Computed values

- Zn2GeSiP4 in I-4, temperature: 300: HSE06 HSE06 lattice thermal conductivity κ_lat in the c direction at 300 K from the phonon Boltzmann equation 29.63 W/m-K
- PrAuIn in P-62m: r2SCAN (remark: 4f levels left out) calculated band-gap energy 0.00 eV
- HfTi2Al5 in I4/mmm: r2SCAN density 5.17 g/cm3, signed distance to the hull of all other phases (positive above) 15 meV atom⁻¹, cohesive energy Ec 4.68 eV per atom, N(EF) 0.53 per eV per atom
- c-boron arsenide: HSE06 E_form -0.11 eV per atom
- Sr5W3O14 in Cc, gap: HSE06, wavelength: 532, thickness: 500: r²SCAN with independent particles and HSE06's gap, at long wavelengths zero-frequency IPA refractive index n(0) 2.03, zero-frequency birefringence at the independent-particle level 0.064
- STGS (Sr3Ga3TaSi2O14) in P321: HSE06 calculated minimum direct band gap 5.90 eV, calculated band gap including spin-orbit coupling 5.80 eV, density 5.08 g/cm3, signed distance to the hull of all other phases (positive above) -14 meV atom⁻¹ [measured: density = 5.12 g/cm³ (langasite type, single crystal, 298 K)]
- Er2Ni2Sn in P4/mbm: PBEsol density 10.23 g/cm3, N(EF) 0.60 per eV per atom
- Ag3AsSe4 in P2_1, spin polarization neglected: r²SCAN+rVV10 calculated minimum direct band gap 0.51 eV
- CaGaP in Pnma: r2SCAN total magnetic moment per atom 0.00 μ_B/atom
- ZrSeS in P3m1: Pollmann-Büttner model on r²SCAN+rVV10, with the ions' screening direct exciton binding energy including phonon screening 0.0142 eV, radius of the direct exciton with lattice screening 19.8 Å
- AgCu6VMo5O24 in P1: r²SCAN+U (remark: the magnetic order is undecided) total magnetic moment per atom 0.05 μ_B/atom
- Cs2ZrSe3 in Cmcm: DD-RSH-CAM with spin-orbit coupling calculated band-gap energy 3.01 eV
- BaZnSb2 in I4/mmm: r2SCAN E_form -0.74 eV per atom
- CaSc2S4 in Pnma: r²SCAN+rVV10 density 2.98 g/cm3, signed distance to the hull of all other phases (positive above) -12 meV atom⁻¹, cohesive energy Ec 5.58 eV per atom
- dolomite-type MgSn(BO3)2: r²SCAN with independent particles and HSE06's gap, at long wavelengths zero-frequency birefringence at the independent-particle level 0.079, zero-frequency IPA refractive index n(0) 1.74
- La3Pd2In3 in P-62m: r2SCAN total magnetic moment per atom 0.00 μ_B/atom
- LiScVO4 in Imma, temperature: 300, mass of: Li, mass: 60.0: Boltzmann equation in r²SCAN, with Li's mass set to 60 mean fractional linewidth ⟨Γ/ω⟩ at T = 300 K from the phonon BTE (r2SCAN, one element assigned a different mass) 3.42 %, wave-like tunneling fraction of the lattice thermal conductivity at 300 K from the Boltzmann transport equation in r2SCAN with the mass of one element altered 12.32 %, four-phonon scattering fraction for heat-carrying modes at 300 K from the Boltzmann transport equation with r2SCAN and an altered atomic mass for one element 10.5 %, κ-weighted median phonon MFP at 300 K with mass substitution on one element (Boltzmann transport, r2SCAN meta-GGA) 10.8 nm
- Tm3NiSi3 in C2/m: r²SCAN, from the optical spectrum plasma frequency of the Drude term 2.46 eV
- MgGa2Te4 in I-4, (101) face: r2SCAN (remark: may be polar) E_surf 0.38 J/m^2
- Co3Zn5 in P4/mmm: r2SCAN E_form -0.01 eV per atom
- Y6MnSi2S14 in P3: r2SCAN average volume per atom 20.8 Å3/atom
- GdAgTe2 in P-42_1m, temperature: 300: Boltzmann equation in r²SCAN+rVV10 (remark: without scattering by spins) r²SCAN+rVV10 κl,avg at T = 300 K 1.15 W/m-K, r2SCAN BTE phonon thermal conductivity κph in the direction of poorest heat conduction at 300 K 1.14 W/m-K, lattice thermal conductivity anisotropy ratio κ_max/κ_min at 300 K (BTE, r2SCAN) 1.01
- DyZrSn in I4/mmm: r2SCAN (remark: 4f moments left out) maximum local magnetic moment 0.67 Bohr magnetons, μ0M 0.22 T, abs(P(EF)) 8 %, energy gain of the FM state over the most stable alternative spin configuration 32 meV per magnetic atom
- Cs3Au3P2 in R-3m: r²SCAN+rVV10 B0 25 GPa